DFT results

Crystal; Space group; Case; Functional; Volume [Å³/atom]
NiPtRu2; P2/m; at 5 GPa; PET-OMat-S (machine-learned potential); 13.4